(112̄0)-oriented ordered Mg₀.₂₅Zn₀.₇₅Rh surface in No. 166, film thickness 4.2 Å | PET-MAD-S 1.6 (machine-learned potential) | specific surface energy 1.8 J/m2
WAl₅ intermetallic in No. 182 | PBEsol | electronic DOS in a window of about ±0.4 eV centered on the Fermi energy 0.188 states/eV per atom
MgMnAu2 in P4/mmm, Ag substituting for Mg, 1 in 8 | r2SCAN | substitution energy E_sub 1.0 eV
ordered Sc₀.₅In₀.₂₅Al₀.₂₅N in No. 99, lead substitutional on scandium (site 2 of 2), site fraction 1/8 | r2SCAN (remark: doubtful: the moment doesn't fit the electron count, so bands are partly filled on this k-mesh) | calculated HOMO-LUMO energy gap ΔEHL 0.000 eV
arsenic triselenide (As₂Se₃) in No. 12, ruthenium substitutional on arsenic (6-fold site), site fraction 1/12 | vdW-DF2 (remark: doubtful: the moment doesn't fit the electron count, so bands are partly filled on this k-mesh) | total magnetic moment per cell 0.749 μB | maximum atom-resolved spin moment 0.374 μB
(100)-oriented ordered CuIn₀.₅Al₀.₅Te₂ surface in No. 121, film thickness 15.2 Å | PBEsol | specific surface energy 0.6 J/m2
AlCo₂Ir₂Ti₂Zn in No. 115, neutral zinc antisite on the aluminum site, 32-atom cell, μi = μi(pure element) | PBEsol | formation energy E_f 1.1 eV
Ag₂CdGeS₄ in No. 33, gold substitutional on cadmium, site fraction 1/4 | PET-OMat-S (machine-learned potential) | substitution energy E_sub 1.6 eV
ordered InP₀.₅As₀.₅ in No. 29 | PET-OMat-S (machine-learned potential) | formation enthalpy -0.1 eV atom⁻¹
(010)-oriented ordered Sn₀.₂₅Si₀.₂₅Ge₀.₅ surface in No. 26, H-passivated thin film, t = 7.1 Å | HISS | calculated band gap Eg 1.5 eV
Fe₄Pt intermetallic in No. 87, cobalt substitutional on platinum, site fraction 1/5 | HSEsol | electronic DOS in a window of about ±0.4 eV centered on the Fermi energy 0.312 states/eV per atom | degree of spin polarisation around EF -27.72 % | total magnetic moment per cell 63.13 μB | maximum atom-resolved spin moment 3.154 μB
ordered TiSnS₀.₅Se₃.₅ in No. 1, neutral missing selenium atom (site 2 of 5), 36-atom simulation cell | rVV10 | electronic DOS in a window of about ±0.4 eV centered on the Fermi energy 0.281 states/eV per atom